Simulation summary

Formula & Symmetry & Case & Method & Energy relative to the unstrained cell [meV/atom] & Mean in-plane stress, positive in tension [GPa] \\
\hline
WO3 & Pm-3m & +1.5% biaxial strain in the (001) plane, other dimensions held & PET-OMat-S (machine-learned potential) & 11.99 & 8.643 \\